DFT results

Compound	Theory	Shortest bond from adsorbate Pt to surface Si [Å]	Shortest bond from adsorbate Pt to surface Pt [Å]	Pt-I bond length within the adsorbate [Å]
PtI on the silicon-terminated PtSi(011) surface, Miller index referred to axes b < a < c	rev-vdW-DF2	2.30	2.85	2.53